When potassium nickel arsenide (KNiAs) in C2/m, no. 12 is calculated with r2SCAN+rVV10, the average K Bader charge is 0.77 e, the average Ni Bader charge is -0.07 e and the average As Bader charge is -0.70 e.

When Sc3Pd4Ge2Si2 in Immm, no. 71 is calculated with r²SCAN, the average Sc Bader charge is 1.61 e, the average Pd Bader charge is -0.85 e, the average Ge Bader charge is -0.96 e and the average Si Bader charge is 0.24 e.

We ran r²SCAN on francium potassium americium fluoride (Fr2KAmF6) in Fm-3m, no. 225 and found that its average Fr Bader charge is 0.93 e, its average K Bader charge is 0.89 e, its average Am Bader charge is 2.24 e and its average F Bader charge is -0.83 e.

We ran r²SCAN on sodium lithium scandium sulfide (NaLi2Sc3S6) in C2/m, no. 12 and found that its average Na Bader charge is 0.85 e, its average Li Bader charge is 0.91 e, its average Sc Bader charge is 1.88 e and its average S Bader charge is -1.39 e.

We ran r²SCAN on MgV2Ga4 in I4/mmm and found that its average Mg Bader charge is 1.62 e, its average V Bader charge is 0.70 e and its average Ga Bader charge is -0.76 e.

We ran r²SCAN on ruthenium vanadium sulfide (RuV3S6) in P6322, no. 182 and found that its average Ru Bader charge is 0.72 e, its average V Bader charge is 1.43 e and its average S Bader charge is -0.83 e.

We ran r2SCAN+rVV10 on potassium silver titanium bromide (KAgTiBr6) in P-31c, no. 163 and found that its average K Bader charge is 0.85 e, its average Ag Bader charge is 0.56 e, its average Ti Bader charge is 1.95 e and its average Br Bader charge is -0.56 e.

We ran r²SCAN on tantalum iridium germanide (TaIr2Ge2) in Pnnm, no. 58 and found that its average Ta Bader charge is 1.39 e, its average Ir Bader charge is -1.01 e and its average Ge Bader charge is 0.32 e.